Simulation summary

Within PET-OMAD-S (machine-learned potential), Mo1 N4 Ru1 Ti2 [P6̄m2] (remark: without LO-TO splitting) is found to have a maximum zone-center phonon frequency (no LO-TO splitting) of 595 cm⁻¹.

Within DFT (PBEsol), Ag1 Ca1 Si2 Zn1 [I4̄m2] ((001)-plane biaxial strain: +1.5%) is found to have a lowest ω_opt(Γ) (< 0 if imaginary) of 78.48 cm⁻¹.

Al2 Ti3 [R3̄m] was studied in EAM (force field), where its lowest ω_opt(Γ) (< 0 if imaginary) equals 151.9 cm⁻¹.

Within PET-MAD-S 1.6 (machine-learned potential), Sr2Si3Al5 [P-4m2] is found to have a GH of 29.41 GPa, an E_VRH of 76.61 GPa, a c11 of 94.13 GPa, a c12 of 46.70 GPa, a c13 of 46.50 GPa and a c33 of 117.1 GPa.

Mo5 Nb3 [Fmmm] was studied in hybrid DFT (HSE06), where its mean atomic volume equals 16 Å3/atom.

Within PBEsol+DMFT, Cu1 Ga2 Pd1 Ti2 [P6̄m2] is found to have a calculated energy band gap of 0.0 eV.

Cl2 Pt1 S2 [C2/m] (uniaxial [010] strain of +2.4%) was studied in PET-MAD-S 1.6+D3(BJ) (machine-learned potential) (remark: without LO-TO splitting), where its maximum zone-center phonon frequency (no LO-TO splitting) equals 438 cm⁻¹.

CdCo3Ge2 [P6/mmm] was studied in DFT-LDA (remark: doubtful), where its spin polarization P close to the Fermi level equals -19.87 %.

C1 La1 Mo2 Si2 [P4/mmm] (uniaxially strained by +2.4% along [110], zero transverse strain) was studied in PET-OMAD-S (machine-learned potential), where its E(ε) − E(0) equals 7.513 meV/atom and its uniaxial stress σ (positive in tension) equals 6.241 GPa.

Within DFT (r2SCAN), chalcopyrite ZnSnAs₂ [I4̄2d] (remark: without LO-TO splitting) is found to have a maximum zone-center phonon frequency (no LO-TO splitting) of 236 cm⁻¹.

Within AK13, Bi1 S6 Sb1 Y2 [Pm] (remark: doubtful) is found to have an average electron effective mass of 0.90 m₀.

Within AM05, Y2Ti2GeSi [P4mm] is found to have an electronic DOS in a window of about ±0.2 eV centered on the Fermi energy of 1.059 states/eV per atom.